r2SCAN+rVV10 gives rhombohedral WBSe<sub>3</sub> (No. 160) a ρ of 7.60 g/cm^3, an E<sub>hull</sub> (compound itself excluded from the hull) of 15 meV per atom and a cohesive energy of the solid of 5.01 eV/atom.
r²SCAN gives Nb3Si2 (P4/mbm) a ρ of 7.01 g/cm^3, an E<sub>hull</sub> (compound itself excluded from the hull) of 16 meV per atom, a cohesive energy of the solid of 6.43 eV/atom and a DOS at E<sub>F</sub> of 0.66 per eV per atom.
r2SCAN+rVV10 gives orthorhombic sodium trisulfide (Na<sub>2</sub>S<sub>3</sub>) (No. 44) a ρ of 2.02 g/cm^3 and a cohesive energy of the solid of 3.09 eV/atom.
r²SCAN gives orthorhombic Pd<sub>3</sub>Ag<sub>2</sub>O<sub>9</sub> (No. 65) a ρ of 6.61 g/cm^3, an E<sub>hull</sub> (compound itself excluded from the hull) of 151 meV per atom, a cohesive energy of the solid of 3.34 eV/atom and a DOS at E<sub>F</sub> of 0.34 per eV per atom.
r²SCAN predicts that rhombohedral Ca<sub>3</sub>N (No. 167) has a ρ of 2.12 g/cm^3, an E<sub>hull</sub> (compound itself excluded from the hull) of 139 meV per atom, a cohesive energy of the solid of 3.29 eV/atom and a DOS at E<sub>F</sub> of 0.23 per eV per atom.
r²SCAN predicts that CsK4Ba (P-3m1) has a ρ of 1.46 g/cm^3, an E<sub>hull</sub> (compound itself excluded from the hull) of 43 meV per atom, a cohesive energy of the solid of 0.98 eV/atom and a DOS at E<sub>F</sub> of 1.02 per eV per atom.
r²SCAN predicts that tetragonal SnZn<sub>3</sub>Sb<sub>4</sub> (No. 121) has a ρ of 5.66 g/cm^3, an E<sub>hull</sub> (compound itself excluded from the hull) of 71 meV per atom, a cohesive energy of the solid of 2.25 eV/atom and a DOS at E<sub>F</sub> of 0.51 per eV per atom.
PBEsol predicts that La4InS3 (Pm-3m) has a ρ of 5.92 g/cm^3 and a DOS at E<sub>F</sub> of 0.31 per eV per atom.
r²SCAN gives monoclinic Ir<sub>3</sub>CsTe<sub>8</sub> (No. 8) (spin polarisation off) a ρ of 7.50 g/cm^3, a cohesive energy of the solid of 3.73 eV/atom and a DOS at E<sub>F</sub> of 0.403 per eV per atom.
r²SCAN predicts that hexagonal RaSiO<sub>3</sub> (No. 194) has a ρ of 7.34 g/cm^3, an E<sub>hull</sub> (compound itself excluded from the hull) of 183 meV per atom and a cohesive energy of the solid of 5.92 eV/atom.
r2SCAN+rVV10 predicts that monoclinic Be<sub>3</sub>HgF<sub>6</sub> (No. 8) (spin polarisation off) has a ρ of 3.34 g/cm^3 and a cohesive energy of the solid of 4.86 eV/atom.
r2SCAN+rVV10 predicts that tetragonal Ba<sub>4</sub>SbPO (No. 107) has a ρ of 5.01 g/cm^3 and a cohesive energy of the solid of 4.35 eV/atom.
r2SCAN+rVV10 predicts that Ag4HfTiSe6 (P3) has a ρ of 6.77 g/cm^3 and a cohesive energy of the solid of 4.07 eV/atom.
r2SCAN+rVV10 gives Mg3W3Si4O10S6F2 (P-1) a ρ of 4.85 g/cm^3, an E<sub>hull</sub> (compound itself excluded from the hull) of 8 meV per atom and a cohesive energy of the solid of 5.99 eV/atom.
PBEsol predicts that orthorhombic ScBaGe<sub>2</sub> (No. 63) has a ρ of 5.15 g/cm^3, an E<sub>hull</sub> (compound itself excluded from the hull) of 168 meV per atom and a DOS at E<sub>F</sub> of 0.46 per eV per atom.
r²SCAN gives hexagonal Ir<sub>3</sub>TaB<sub>4</sub> (No. 176) a ρ of 15.58 g/cm^3, an E<sub>hull</sub> (compound itself excluded from the hull) of 133 meV per atom, a cohesive energy of the solid of 7.09 eV/atom and a DOS at E<sub>F</sub> of 0.48 per eV per atom.
r²SCAN predicts that orthorhombic phosphorus oxynitride (PON) (No. 24) has a ρ of 2.73 g/cm^3, an E<sub>hull</sub> (compound itself excluded from the hull) of -57 meV per atom and a cohesive energy of the solid of 4.94 eV/atom.
r2SCAN+rVV10 gives rhombohedral SnGeO<sub>3</sub> (No. 148) a ρ of 5.44 g/cm^3, an E<sub>hull</sub> (compound itself excluded from the hull) of 22 meV per atom and a cohesive energy of the solid of 4.94 eV/atom.
r²SCAN predicts that orthorhombic NbGdO<sub>3</sub> (No. 29) has a ρ of 7.56 g/cm^3, an E<sub>hull</sub> (compound itself excluded from the hull) of -35 meV per atom and a cohesive energy of the solid of 7.04 eV/atom.
r²SCAN predicts that hexagonal In<sub>2</sub>Nb<sub>2</sub>N (No. 194) has a ρ of 8.15 g/cm^3, an E<sub>hull</sub> (compound itself excluded from the hull) of 87 meV per atom, a cohesive energy of the solid of 5.03 eV/atom and a DOS at E<sub>F</sub> of 0.54 per eV per atom.
r2SCAN+rVV10 predicts that monoclinic W<sub>2</sub>LaTlO<sub>8</sub> (No. 15) has a ρ of 8.18 g/cm^3, an E<sub>hull</sub> (compound itself excluded from the hull) of -24 meV per atom and a cohesive energy of the solid of 6.46 eV/atom.
r²SCAN gives TlSiTe3 (R-3) a ρ of 6.12 g/cm^3, an E<sub>hull</sub> (compound itself excluded from the hull) of 95 meV per atom and a cohesive energy of the solid of 2.83 eV/atom.
r2SCAN+rVV10 predicts that PdSnTe2 (I-42d) has a ρ of 7.93 g/cm^3, an E<sub>hull</sub> (compound itself excluded from the hull) of 206 meV per atom, a cohesive energy of the solid of 3.37 eV/atom and a DOS at E<sub>F</sub> of 0.24 per eV per atom.
r2SCAN+D4 gives MoP (P-6m2) a ρ of 7.37 g/cm^3, an E<sub>hull</sub> (compound itself excluded from the hull) of -119 meV per atom and a DOS at E<sub>F</sub> of 0.36 per eV per atom. Measurements on it find a density of 7.34 g/cm³ (hexagonal, 298 K).